DFT results

Compound; Space group; System; Functional; Remark; Result
CrPdP (10-10); P-62m; 16.4 Å thin film; GGA-PBEsol; -; "mean NN distance 2.391 angstrom; z_max − z_min of the slab's atomic positions 14.89 angstrom; shortest interatomic distance 2.318 angstrom"
BaGaTaO5; C2/c; -; r2SCAN0; -; "calculated widest gap in the density of states around EF 6.247 eV; calculated occupied-unoccupied gap 6.247 eV"
LaPt3Sb; I4mm; -; HSE; -; density of states within about 0.2 eV of the Fermi energy 0.427 states/eV per atom
Ta3Nb8 (0 0 1); C2/m; 18.6 Å thin film; GGA-PBEsol; -; E_surf 2.8 J m-2
CaPtIn6; P4/mmm; -; r²SCAN; -; density of states within about 0.4 eV of the Fermi energy 0.301 states/eV per atom
ZrNb4Mn5; P4/mmm; (101) surface, 9.0 Å film; r²SCAN; doubtful: it includes the strain energy of another functional's geometry; E_surf 2.2 J m-2
Mg4Ag3Al; P4/mmm; -; HSE; -; density of states within about 0.4 eV of the Fermi energy 0.261 states/eV per atom
CoAuSn6; R-3; -; HSE; doubtful: it includes the strain energy of another functional's geometry; formation energy from the elements 0.1 eV per atom